Calculated properties

When the gas-phase ligand-exchange reaction InF₃ + SiCl(CH₃)₃ → InClF₂ + SiF(CH₃)₃ is calculated with transition-state theory with Eckart tunneling on ωB97M-V//ωB97X-D3(BJ) (remark: not checked against measurements; overstated, as the saddle lies below the reactants), the log10 of the rate constant in cm³ molecule⁻¹ s⁻¹ (100 °C, high-pressure limit) is -9.6, the log10 of the rate constant in cm³ molecule⁻¹ s⁻¹ (200 °C, high-pressure limit) is -10.1, the log10 of the rate constant in cm³ molecule⁻¹ s⁻¹ (300 °C, high-pressure limit) is -10.8 and the log10 of the rate constant in cm³ molecule⁻¹ s⁻¹ (400 °C, high-pressure limit) is -11.3. When the protolytic elimination of HCl from GeCl₃NH₂ + NH₃ to form GeCl₂(NH₂)₂ in the gas phase is calculated with transition-state theory with Eckart tunneling on PW6B95-D3(BJ)//ωB97X-D3(BJ) (remark: the same calculation in ωB97M-V missed its lab check on rates), the log10 of the rate constant in cm³ molecule⁻¹ s⁻¹ (100 °C, high-pressure limit) is -19.9, the log10 of the rate constant in cm³ molecule⁻¹ s⁻¹ (200 °C, high-pressure limit) is -18.7, the log10 of the rate constant in cm³ molecule⁻¹ s⁻¹ (300 °C, high-pressure limit) is -17.8 and the log10 of the rate constant in cm³ molecule⁻¹ s⁻¹ (400 °C, high-pressure limit) is -17.3. We ran transition-state theory with Eckart tunneling on PW6B95-D3(BJ)//ωB97X-D3(BJ) on the gas-phase ligand exchange Hf(C2H5)Cl3 + Zn(C2H5)2 → Hf(C2H5)2Cl2 + Zn(C2H5)Cl (remark: not checked against measurements; a lower saddle may exist; part of the path wasn't followed, so the barrier may be higher; overstated, as the saddle lies below the reactants) and found that its log10 of the rate constant in cm³ molecule⁻¹ s⁻¹ (100 °C, high-pressure limit) is -15.6, its log10 of the rate constant in cm³ molecule⁻¹ s⁻¹ (200 °C, high-pressure limit) is -15.7, its log10 of the rate constant in cm³ molecule⁻¹ s⁻¹ (300 °C, high-pressure limit) is -15.8 and its log10 of the rate constant in cm³ molecule⁻¹ s⁻¹ (400 °C, high-pressure limit) is -15.8. When the gas-phase oxidative addition of HF to Rh(acac) to give RhH(acac)F (acac: acetylacetonate) is calculated with transition-state theory with Eckart tunneling on ωB97M-V//ωB97X-D3(BJ) (remark: this method missed its lab check on rates; a ground state's spin is unsure; needs a change of spin, so may be far slower; another path, which needs no crossing of spins, may set the rate; may be far slower at low pressure), the log10 of the rate constant in cm³ molecule⁻¹ s⁻¹ (100 °C, singlet path, high-pressure limit) is -14.5, the log10 of the rate constant in cm³ molecule⁻¹ s⁻¹ (200 °C, singlet path, high-pressure limit) is -14.3, the log10 of the rate constant in cm³ molecule⁻¹ s⁻¹ (300 °C, singlet path, high-pressure limit) is -14.2 and the log10 of the rate constant in cm³ molecule⁻¹ s⁻¹ (400 °C, singlet path, high-pressure limit) is -14.1. When the gas-phase abstraction Cu(P(CH3)3)(acac) + Cl → Cu(CH3C(O)CHC(CH2)O)(P(CH3)3) + HCl (acac: acetylacetonate) is calculated with transition-state theory with Eckart tunneling on PBE0-D3(BJ)//ωB97X-D3(BJ) (remark: not checked against measurements; overstated, as the saddle lies below the reactants; the pair may be trapped as a complex), the log10 of the rate constant in cm³ molecule⁻¹ s⁻¹ (100 °C, high-pressure limit) is -9.4, the log10 of the rate constant in cm³ molecule⁻¹ s⁻¹ (200 °C, high-pressure limit) is -9.4, the log10 of the rate constant in cm³ molecule⁻¹ s⁻¹ (300 °C, high-pressure limit) is -9.3 and the log10 of the rate constant in cm³ molecule⁻¹ s⁻¹ (400 °C, high-pressure limit) is -9.3. When the gas-phase oxidative addition Mo(EtCp)2 + CH3CH2I → Mo(C2H5)(EtCp)2I is calculated with transition-state theory with Eckart tunneling on PBE0-D3(BJ)//ωB97X-D3(BJ) (remark: the same calculation in ωB97M-V missed its lab check on rates; needs a change of spin, so may be far slower; may be far slower at low pressure; a path in another spin may be far faster; backside and radical paths weren't searched), the log10 of the rate constant in cm³ molecule⁻¹ s⁻¹ (100 °C, singlet path, high-pressure limit) is -24.0, the log10 of the rate constant in cm³ molecule⁻¹ s⁻¹ (200 °C, singlet path, high-pressure limit) is -22.5, the log10 of the rate constant in cm³ molecule⁻¹ s⁻¹ (300 °C, singlet path, high-pressure limit) is -21.6 and the log10 of the rate constant in cm³ molecule⁻¹ s⁻¹ (400 °C, singlet path, high-pressure limit) is -20.8. We ran transition-state theory with Eckart tunneling on PBE0-D3(BJ)//ωB97X-D3(BJ) on the protolytic cleavage of a ligand from RhCl₃ by (CH₃)₃CNH₂ yielding Rh((CH₃)₃CNH)Cl₂ and HCl in the gas phase (remark: the same calculation in ωB97M-V missed its lab check on rates; a ground state's spin is unsure; needs a change of spin, so may be far slower; overstated, as the saddle lies below the reactants; the pair may be trapped as a complex) and found that its log10 of the rate constant in cm³ molecule⁻¹ s⁻¹ (100 °C, singlet path, high-pressure limit) is -11.5, its log10 of the rate constant in cm³ molecule⁻¹ s⁻¹ (200 °C, singlet path, high-pressure limit) is -12.3, its log10 of the rate constant in cm³ molecule⁻¹ s⁻¹ (300 °C, singlet path, high-pressure limit) is -12.8 and its log10 of the rate constant in cm³ molecule⁻¹ s⁻¹ (400 °C, singlet path, high-pressure limit) is -13.1. When the protolytic elimination of HF from HfCl₃F + HCl to form HfCl₄ in the gas phase is calculated with transition-state theory with Eckart tunneling on PW6B95-D3(BJ)//ωB97X-D3(BJ) (remark: the same calculation in ωB97M-V missed its lab check on rates), the log10 of the rate constant in cm³ molecule⁻¹ s⁻¹ (100 °C, high-pressure limit) is -16.9, the log10 of the rate constant in cm³ molecule⁻¹ s⁻¹ (200 °C, high-pressure limit) is -16.1, the log10 of the rate constant in cm³ molecule⁻¹ s⁻¹ (300 °C, high-pressure limit) is -15.6 and the log10 of the rate constant in cm³ molecule⁻¹ s⁻¹ (400 °C, high-pressure limit) is -15.2. When the protolysis Si(CH₃)₃(N(CH₃)₂) + CH₃SH → Si(CH₃)₃(SCH₃) + HN(CH₃)₂ (gas phase) is calculated with transition-state theory with Eckart tunneling on PW6B95-D3(BJ)//ωB97X-D3(BJ) (remark: the same calculation in ωB97M-V missed its lab check on rates; part of the path wasn't followed, so the barrier may be higher), the log10 of the rate constant in cm³ molecule⁻¹ s⁻¹ (100 °C, high-pressure limit) is -27.4, the log10 of the rate constant in cm³ molecule⁻¹ s⁻¹ (200 °C, high-pressure limit) is -24.9, the log10 of the rate constant in cm³ molecule⁻¹ s⁻¹ (300 °C, high-pressure limit) is -23.3 and the log10 of the rate constant in cm³ molecule⁻¹ s⁻¹ (400 °C, high-pressure limit) is -22.1. We ran transition-state theory with Eckart tunneling on r2SCAN-D4//ωB97X-D3(BJ) on the protolytic elimination of HCl from WCl₂I₃ + HI to form WClI₄ in the gas phase (remark: the same calculation in ωB97M-V missed its lab check on rates; strong spin-orbit coupling is left out) and found that its log10 of the rate constant in cm³ molecule⁻¹ s⁻¹ (100 °C, high-pressure limit) is -16.4, its log10 of the rate constant in cm³ molecule⁻¹ s⁻¹ (200 °C, high-pressure limit) is -15.9, its log10 of the rate constant in cm³ molecule⁻¹ s⁻¹ (300 °C, high-pressure limit) is -15.6 and its log10 of the rate constant in cm³ molecule⁻¹ s⁻¹ (400 °C, high-pressure limit) is -15.3. We ran transition-state theory with Eckart tunneling on r2SCAN-D4//ωB97X-D3(BJ) on the gas-phase insertion reaction of GeH₂ with SiBr₄ giving GeH₂BrSiBr₃ (remark: the same calculation in ωB97M-V missed its lab check on rates; overstated, as the saddle lies below the reactants; may be far slower at low pressure) and found that its log10 of the rate constant in cm³ molecule⁻¹ s⁻¹ (100 °C, high-pressure limit) is -11.7, its log10 of the rate constant in cm³ molecule⁻¹ s⁻¹ (200 °C, high-pressure limit) is -12.1, its log10 of the rate constant in cm³ molecule⁻¹ s⁻¹ (300 °C, high-pressure limit) is -12.4 and its log10 of the rate constant in cm³ molecule⁻¹ s⁻¹ (400 °C, high-pressure limit) is -12.5. When the gas-phase ligand-exchange reaction GeH₄ + SiCl₄ → GeH₃Cl + SiHCl₃ is calculated with transition-state theory with Eckart tunneling on CCSD(T)//ωB97X-D3(BJ) (remark: not checked against measurements; its basis overbinds saddles with such heavy atoms, so the barrier is probably too low), the log10 of the rate constant in cm³ molecule⁻¹ s⁻¹ (100 °C, high-pressure limit) is -42.5, the log10 of the rate constant in cm³ molecule⁻¹ s⁻¹ (200 °C, high-pressure limit) is -36.2, the log10 of the rate constant in cm³ molecule⁻¹ s⁻¹ (300 °C, high-pressure limit) is -32.1 and the log10 of the rate constant in cm³ molecule⁻¹ s⁻¹ (400 °C, high-pressure limit) is -29.2. When the protolytic elimination of HBr from SiBr₄ + CH₃CH(CH₃)OH to form SiBr₃OCH(CH₃)₂ in the gas phase is calculated with transition-state theory with Eckart tunneling on ωB97M-V//ωB97X-D3(BJ) (remark: this method missed its lab check on rates; part of the path wasn't followed, so the barrier may be higher), the log10 of the rate constant in cm³ molecule⁻¹ s⁻¹ (100 °C, high-pressure limit) is -22.0, the log10 of the rate constant in cm³ molecule⁻¹ s⁻¹ (200 °C, high-pressure limit) is -20.6, the log10 of the rate constant in cm³ molecule⁻¹ s⁻¹ (300 °C, high-pressure limit) is -19.7 and the log10 of the rate constant in cm³ molecule⁻¹ s⁻¹ (400 °C, high-pressure limit) is -19.0. When the gas-phase oxidative addition IrCl3 + SiH2Cl2 → Ir(SiH2Cl)Cl4 is calculated with transition-state theory with Eckart tunneling on CCSD(T)//ωB97X-D3(BJ) (remark: the same calculation in ωB97M-V missed its lab check on rates; a large T1 diagnostic; overstated, as the saddle lies below the reactants; may be far slower at low pressure; strong spin-orbit coupling is left out; its basis overbinds saddles with such heavy atoms, so the barrier is probably too low), the log10 of the rate constant in cm³ molecule⁻¹ s⁻¹ (100 °C, high-pressure limit) is -16.0, the log10 of the rate constant in cm³ molecule⁻¹ s⁻¹ (200 °C, high-pressure limit) is -15.8, the log10 of the rate constant in cm³ molecule⁻¹ s⁻¹ (300 °C, high-pressure limit) is -15.7 and the log10 of the rate constant in cm³ molecule⁻¹ s⁻¹ (400 °C, high-pressure limit) is -15.6. When the protolytic elimination of HF from NbHF₄ + H₂ to form NbH₂F₃ in the gas phase is calculated with transition-state theory with Eckart tunneling on PBE0-D3(BJ)//ωB97X-D3(BJ) (remark: the same calculation in ωB97M-V missed its lab check on rates), the log10 of the rate constant in cm³ molecule⁻¹ s⁻¹ (100 °C, high-pressure limit) is -31.6, the log10 of the rate constant in cm³ molecule⁻¹ s⁻¹ (200 °C, high-pressure limit) is -27.4, the log10 of the rate constant in cm³ molecule⁻¹ s⁻¹ (300 °C, high-pressure limit) is -24.7 and the log10 of the rate constant in cm³ molecule⁻¹ s⁻¹ (400 °C, high-pressure limit) is -22.7. When the gas-phase reaction of CrO₂Cl₂ with (CH₃)₃CNH₂ giving CrO₂((CH₃)₃CNH)Cl and HCl is calculated with transition-state theory with Eckart tunneling on ωB97M-V//ωB97X-D3(BJ) (remark: this method missed its lab check on rates), the log10 of the rate constant in cm³ molecule⁻¹ s⁻¹ (100 °C, high-pressure limit) is -21.2, the log10 of the rate constant in cm³ molecule⁻¹ s⁻¹ (200 °C, high-pressure limit) is -20.0, the log10 of the rate constant in cm³ molecule⁻¹ s⁻¹ (300 °C, high-pressure limit) is -19.2 and the log10 of the rate constant in cm³ molecule⁻¹ s⁻¹ (400 °C, high-pressure limit) is -18.6.